crystal & symmetry & case & experimental value & method & remark & result \\
\hline
AuBi & - & film with its surfaces parallel to the (001) planes, about 12 Å thick, with Ag for the outermost Au & - & HSE12s+SOC & - & calculated band gap 0.00 eV \\
La₂FeAlO₆ & C2/m, #12 & - & - & r2SCAN+rVV10 & not the ground state & calculated largest eigenvalue gap in the neighborhood of the Fermi level 1.572 eV; calculated occupied-unoccupied gap 1.572 eV \\
W₅As₄ & - & film with its surfaces parallel to the (110) planes, about 14 Å thick, with Sb for the outermost As & - & PBEsol & - & calculated band gap 0.00 eV \\
Sr3CaS4 & P4/mmm & P substituting for S (next to 6 Sr), 1 in 16 & - & r²SCAN & - & cell parameter a 4.229 Å; cell parameter along the c axis 11.96 Å; mean distance between the dopant and its 6 nearest neighbours 3.040 Å; change in cell volume per atom 0.703 % \\
Co2Pt2Ni3 & Cm & - & - & PBEsol & - & V/N 12.1 Å³/atom \\
CsNaSb & I4/mmm, #139 & bismuth-for-antimony substitution, 1 in 10 & - & B3LYP & doubtful & calculated largest eigenvalue gap in the neighborhood of the Fermi level 0.841 eV; calculated occupied-unoccupied gap 0.841 eV \\
Cu2AlGaBr8 & C2 & - & - & PBEsol & - & median optical transition energy 7.397 eV; formation energy referenced to the I-4 phases of CuGaBr₄ and CuAlBr₄ -0.067 meV atom⁻¹ \\
Ru₃Ni₃GeSi₂ & P-62m, #189 & - & - & PET-OMat-S (machine-learned potential) & - & modulus of rigidity (Hill average) 83.18 GPa; E_VRH 222.0 GPa; C11 322.1 GPa; C12 173.2 GPa; C13 172.0 GPa; C33 333.5 GPa \\
D019 MoIr₃ & - & (0001) face, 8.7 Å film & - & optB88-vdW & - & near-Fermi-level density of states (DOS, window half-width ≈ 0.2 eV) 0.827 states/eV per atom \\
alpha-RhBi₂ & - & (001) face, 9.3 Å film & - & r²SCAN & - & specific surface energy 0.76 J m⁻² \\
YPt3P & I4mm & (100) surface, 5.9 Å film & - & r²SCAN & - & calculated band gap 0.00 eV \\
LaAuN & P4/nmm, #129 & (100) face, 5.5 Å film & - & PET-OMat-S (machine-learned potential) & - & specific surface energy 1.21 J m⁻² \\
Li2TeI6 & - & Sb substituting for Te in a sheet, 1 in 7 & - & r²SCAN & doubtful: it includes the strain energy of another functional's geometry & ΔE_sub -0.32 eV \\
MgPt₂Al & I4/mmm, #139 & (100) face, 6.1 Å film & - & PBEsol & - & specific surface energy 1.65 J m⁻² \\
Cu₂SiSeTe₂ & Cmc2₁, #36 & - & - & PBEsol+D3 & doubtful: the gap is so narrow that the bands may be inverted & orientationally averaged effective hole mass (harmonic average) 0.451 m_0 \\
In₂AlGaSe₃Te & Pm, #6 & - & - & rev-vdW-DF2 & - & bulk modulus B 25 GPa \\
Sc₂SbS & R3m, #160 & (11-20) face, 3.7 Å film & - & PBEsol & - & specific surface energy 0.91 J m⁻² \\
BaSrBi & P4/nmm, #129 & - & - & PET-OMat-S (machine-learned potential) & - & V/N 43.6 Å³/atom \\
CaZrSiGeO₇ & P1, #1 & - & - & r²SCAN & - & bulk modulus B 141 GPa \\
V5Mo4Rh & P4/mmm & (110) surface, 4.3 Å film & - & r²SCAN & - & nearest-neighbor distance averaged over all atoms 2.455 Å; separation of the film's two opposite outermost atomic planes 2.014 Å; shortest interatomic contact 2.449 Å \\
rhombohedral Bi2Se3 & R-3m & C substituting for Se (3-fold site), 4.76% C & undoped Bi2Se3 (tetradymite, R-3m): band gap = 0.27 eV (298 K) & HSE06+D3(BJ) & doubtful: the moment doesn't fit the electron count, so bands are partly filled on this k-mesh & calculated largest eigenvalue gap in the neighborhood of the Fermi level 0.602 eV; calculated occupied-unoccupied gap 0.000 eV; total spin magnetic moment of the cell 1.75 Bohr magnetons; largest on-site spin moment 0.473 Bohr magnetons \\
CaBe₂N₂ & I4/mcm, #140 & (100) face, 5.5 Å film & - & PBEsol & - & EA 3.01 eV \\
AgCrO₃F & C2/m, #12 & 2D slab, 2 layers & - & HSEsol & - & electron effective mass 3.29 m_0 \\
gallium niobate & I4₁md, #109 & (110) face, 4.6 Å film & - & HSE06 & - & specific surface energy 0.75 J m⁻² \\
Pb3Sn2S2Te3 & Cm & In substituting for Sn (next to 3 S and 3 Te), 1 in 6 & - & PBEsol & - & cell parameter a 7.529 Å; b 4.350 Å; cell parameter along the c axis 17.95 Å; mean distance between the dopant and its 6 nearest neighbours 2.994 Å; change in cell volume per atom -0.480 % \\
Sn₄Hg₂Se₃Te₃ & Pm, #6 & - & - & PBEsol & - & V/N 30.1 Å³/atom \\
SrRhGeSi₂ & I4mm, #107 & neutral missing germanium atom, 25-atom cell & - & r2SCAN+rVV10 & - & near-Fermi-level density of states (DOS, window half-width ≈ 0.4 eV) 0.389 states/eV per atom \\
InTaO₃ & C2/m, #12 & - & - & HISS & - & calculated band gap 2.35 eV \\
SrPbTi₂O₆ & P-1, #2 & neutral lithium interstitial defect, 40-atom cell & Pb0.5Sr0.5TiO3 (alloy): optical gap = 3.55 eV (film) & r2SCAN+rVV10 & - & calculated largest eigenvalue gap in the neighborhood of the Fermi level 2.945 eV; calculated occupied-unoccupied gap 0.000 eV \\
Pb₅S₂Se₂Te & Cm, #8 & indium-for-lead substitution (next to 3 S and 3 Se), 1 in 15 & - & PBEsol & - & ΔE_sub 0.55 eV \\
AgHg₂I₅ & P1, #1 & neutral mercury-on-iodine antisite (site 4 of 5), 32-atom cell, from the pure elements & - & MS0 & doubtful: it includes the strain energy of another functional's geometry & formation enthalpy 1.24 eV \\
Sc2TeSe & P-6m2 & - & - & r2SCAN+SOC & - & near-Fermi-level density of states (DOS, window half-width ≈ 0.2 eV) 0.645 states/eV per atom; mean carrier speed at the Fermi energy 3.040 10⁵ m/s \\